First-principles data

With MS0, we obtain for Mg substituting for Cu in stannite Cu2HgSnSe4 (space group I-42m) (1 in 8) (remark: doubtful: it includes the strain energy of another functional's geometry) a substitutional energy of -1.70 eV.
Calculations on Ni5O8 (space group C2/m) with r2SCAN+rVV10 (remark: not the ground state) yield a maximum atom-resolved spin moment of 1.571 Bohr magnetons.
With AM05, we obtain for AuCo2Zr2 (space group P4/mbm) a mean density of states in a window of roughly ±0.4 eV centred on E_F of 0.947 states/eV per atom.
Calculations on Ti2HfScSb2 (space group I4mm) with SevenNet-l3i5 (machine-learned potential) yield a ΔE_f of -0.61 eV atom⁻¹.
Calculations on the (10-10) face of AlZnNi4Hf2 (space group P-3m1) (7.0-Å-thick slab) with r2SCAN+rVV10 yield a surface energy per unit area of 2.86 J m-2.
With PET-OMat-S (machine-learned potential), we obtain for the (010) surface of Zr2ZnSi (space group Amm2) (9.5 Å film) a surface energy per unit area of 1.96 J m-2.
With DFT-r2SCAN, we obtain for SrSc4Zn5 (space group P4/mmm) a mean density of states in a window of roughly ±0.2 eV centred on E_F of 0.704 states/eV per atom.
With DFT-PBEsol, we obtain for a neutral C monovacancy (V_{C}) (next to 3 Ta and 3 W) in Ta2WTi2C5 (space group R3m) (40-site supercell, all Δμ = 0 relative to the elemental phases) a formation energy of -0.35 eV.
Calculations on Co3Pt4Ni2 (space group C2/m) with DFT-PBEsol yield a ΔE_f of -0.07 eV atom⁻¹.
With r2SCAN+rVV10, we obtain for the (10-10) surface of LaNi2Ga (space group P63/mmc) (10.8 Å film) an electron work function of 3.49 eV.
With DFT-r2SCAN, we obtain for Sn substituting for Ga (Sn_{Ga}) in GaTaSc (space group P4/nmm) (substituted fraction x = 1/8) a mean density of states in a window of roughly ±0.4 eV centred on E_F of 0.567 states/eV per atom.
With DFT-r2SCAN, we obtain for TaTiSr2O6 (space group Fm-3m) an a of 7.950 Å.
Calculations on the (11-20) face of AlTa2C MAX phase (space group P63/mmc) (4.6-Å-thick slab) with PET-OMat-S (machine-learned potential) yield a surface energy per unit area of 2.63 J m-2.
With DFT (LDA), we obtain for a neutral Ag monovacancy (V_{Ag}) in AgSr2LiO4 (space group P4/mmm) (32-site supercell, all Δμ = 0 relative to the elemental phases) (remark: doubtful: it includes the strain energy of another functional's geometry) a formation energy of 4.54 eV.
With DFT-PBEsol, we obtain for the (10-10) face of CoMn5 (space group P-62m) (7.4-Å-thick slab) (remark: doubtful) a calculated band gap E_g of 0.00 eV.
With DFT-PBEsol, we obtain for NiCo3 (space group R-3m) (remark: without LO-TO splitting) a maximum zone-center phonon frequency (no LO-TO splitting) of 283 cm⁻¹.
Calculations on a neutral vanadium monovacancy (v_{V}) (next to 6 S) in V2W2S5Se3 (space group P3m1) (36-atom supercell) with PBEsol+DMFT yield a largest long-lived d-shell local moment in the paramagnetic state of 0.533 Bohr magnetons and a largest instantaneous d-shell magnetic moment of 1.849 Bohr magnetons.
Calculations on a neutral Ir vacancy in FeIr4Al3 (space group P4/mmm) (32-atom cell, from the pure elements) with OFR2 (remark: doubtful: it includes the strain energy of another functional's geometry) yield a formation energy of 1.04 eV.
Calculations on the (110) face of Sn2InPd3 (space group Cmcm) (12.2-Å-thick slab) with SOGGA (remark: doubtful: it includes the strain energy of another functional's geometry) yield a surface energy per unit area of 1.20 J m-2.
With HSE03, we obtain for the (100) face of Al2Ni (space group I4/mmm) (4.0-Å-thick slab) (remark: doubtful: it includes the strain energy of another functional's geometry) a surface energy per unit area of 1.54 J m-2.
With DFT (LDA), we obtain for As substituting for Sb in Y3Cu3Sb4 (space group I-43d) (1 in 16) (remark: doubtful: it includes the strain energy of another functional's geometry) a substitutional energy of -0.13 eV.
Calculations on BaPbHfZrO6 (space group F-43m) with DFT-r2SCAN yield a calculated band gap E_g of 3.51 eV.
Calculations on Al2Ag3Cu3 (space group Pmm2) with HSEsol yield a calculated band gap E_g of 0.00 eV.
Calculations on Pd4Se3S5 (space group P3m1) with r2SCAN+D3(BJ) yield a ΔE_f of -0.32 eV atom⁻¹.
With HISS, we obtain for Ru2Rh3Pt4 (space group C2/m) a mean density of states in a window of roughly ±0.2 eV centred on E_F of 0.763 states/eV per atom.
With DFT-r2SCAN, we obtain for a neutral Mg monovacancy (V_{Mg}) in Ir2Mg2Si (space group P4/mbm) (40-site supercell, all Δμ = 0 relative to the elemental phases) a formation energy of 1.58 eV.
With DFT-PBEsol, we obtain for Br substituting for Te (site 1 of 2) in Y6PtTe3S2 (space group C2/m) (1 in 12) a substitutional energy of 0.21 eV.
With DFT-r2SCAN, we obtain for the (010) face of strontium arsenide (space group Immm) (6.0-Å-thick slab) a calculated min. direct gap of 0.664 eV.
Calculations on a neutral As-on-N antisite defect (As_{N}) in La4Ca2As3N2 (space group I4/mmm) (33-site supercell, all Δμ = 0 relative to the elemental phases) with PET-OMAD-S (machine-learned potential) yield a formation energy of 2.54 eV.
Calculations on a neutral N interstitial defect (N_{i}) in Mo2W3Nb3 (space group Immm) (32-atom supercell) with DFT-r2SCAN yield a max. displacement of host atoms of 0.311 Å.
Calculations on the (11-20) surface of Sc4Au3In (space group R-3m) (9.6 Å film) with PET-MAD-S 1.6 (machine-learned potential) yield a surface energy per unit area of 1.20 J m-2.
Calculations on the (11-20) face of CaHSBr (space group P63mc) (8.7-Å-thick slab) with DFT (LDA) yield an IP of 6.61 eV.